Calculated properties

Compound  Case  Functional  Remark  net GPC (N, 400 °C) [atoms/nm²]  net GPC (Ti, 400 °C) [atoms/nm²]
thermal ALD of TiN on N/Ti-terminated TiN(100) using TiF₄ and then (CH₃)₃CNH₂  doses: 10 Pa for 2 s then 100 Pa for 10 s, with 5 s purges  a mean-field microkinetic model on RPBE//rev-vdW-DF2 (worse than guessing on published processes)  this model missed its lab check; the model lacks some of a nitride's states, so a lack of growth may be false; no growth of TiN; that may be false, as this functional puts deposition too far uphill  0.00  0.00